Computed values

Crystal & Symmetry & System & Functional & Remark & Result \\
\hline
K2TeBr4I2 & I4/m & - & r²SCAN+rVV10 & - & formation energy from the elements -1.27 eV atom⁻¹ \\
rhombohedral Mo$_{2}$Ta$_{2}$Nb$_{3}$ & R-3m, #166 & - & SG4 & - & mean density of states in a window of roughly ±0.2 eV centred on E$_{F}$ 0.937 states/eV per atom \\
Pb3Ga2O6 & I4/mmm & - & TASK & - & electron effective mass m* 0.46 m0 \\
tetragonal Al$_{3}$Zr$_{2}$ & P4/m, #83 & - & DFT (PBEsol) & - & ρ$_{ab}$ (phonon-limited, 300 K) 31.27 micro-ohm cm; ρ$_{ph}$(300 K) along c 44.83 micro-ohm cm; dimensionless electron–phonon coupling λ$_{el}$-ph 0.335; electron mean free path at 300 K 5.702 nm \\
monoclinic HfSnGe$_{2}$O$_{7}$ & C2, #5 & - & r2SCAN meta-GGA & - & mean nearest-neighbour (NN) distance of germanium for a coordination number of 4 1.754 Å \\
TiSnPtS6 & R3 & +1.2% biaxial strain in the (0001) plane & r²SCAN+D3(BJ) & doubtful: the cells may differ in a second way, such as a distortion that only some of them made, so their differences needn't come from the stated change & E$_{strain}$ 3.262 meV/atom \\
tetragonal AlGa$_{2}$P$_{2}$As & I-4m2, #119 & at 3 GPa & B3PW91 & - & computed bandgap energy 2.52 eV \\
CaSn2Br6 & R-3m & - & r²SCAN+rVV10 & - & computed lowest direct bandgap 2.458 eV \\
HfZr2Ti3Nb3Ga3 & Cmm2 & - & DFT (PBEsol) & - & mean density of states in a window of roughly ±0.4 eV centred on E$_{F}$ 1.044 states/eV per atom; shear modulus (VRH average) 42.97 GPa; VRH Young's modulus 116.0 GPa; largest normal-mode wavenumber at the simulation cell's Brillouin-zone center 243.2 cm^-1; enthalpy of mixing ΔH$_{mix}$ from the P4mm end members HfTiNbGa and ZrTiNbGa 0.257 meV/atom; Poisson's ratio ν$_{H}$ in the Hill approximation 0.350 \\
triclinic BiHgRbBrCl$_{5}$ & P1, #1 & - & HSE06 hybrid DFT & - & computed bandgap energy 3.99 eV \\
hexagonal BaBr$_{2}$ & - & +1.5% uniaxial strain along [1-100] & TM & - & E$_{strain}$ 0.788 meV/atom; uniaxial stress (+ tensile, − compressive) 0.527 GPa \\
BaP4 & P21/c & - & PET-OMAD-S (machine-learned potential) & doubtful: it relaxed to a cell whose proportions differ from the given one's by over 8% & formation energy from the elements -0.43 eV atom⁻¹ \\
tetragonal Sn$_{2}$ZrY$_{3}$ & P-4m2, #115 & - & PET-OMAD-S (machine-learned potential) & - & K$_{0}$ 64 GPa \\
monoclinic Pt$_{2}$SSe$_{3}$ & Cm, #8 & at 2 GPa & r²SCAN+D3(BJ) & - & mean atomic volume 19.3 A^3/atom \\
cubic Rh$_{3}$HfB & Pm-3m, #221 & - & DFT (PBEsol) & - & minimum optical phonon frequency ω$_{min}$ at the Γ point (imaginary modes negative) 107.5 cm^-1 \\
CsRbAu2O4 & Amm2 & at 1 GPa & HSE06 hybrid DFT & - & computed lowest direct bandgap 3.804 eV \\